Computed values

Ca5CuAg2 in Pbam | DFT-r2SCAN | volume 29.2 Å³/atom
tetragonal Y2Au2Sn in P4_2/mnm | DFT-r2SCAN | field gradient Vzz (Sn) 4.05 ×10²¹ V/m² | field gradient's asymmetry (Sn) 0.00
rhombohedral ScZrMnNi3 in R3m | DFT-r2SCAN | resistivity times mean free path along worst axis 14.2 ×10⁻¹⁶ Ω m² | spin polarisation of current 17 %
orthorhombic Li4SrCaSi2O8 in Pbcm | r²SCAN shifted to the HSE06 gap | onset of direct absorption at 1 per μm 7.31 eV | calculated onset above band gap 0.58 eV | onset of direct absorption at 10 per μm 7.98 eV | direct absorption at 589 nm 0.00 per μm | efficiency of an ideal solar cell 0.5 μm thick by direct absorption 0.0 %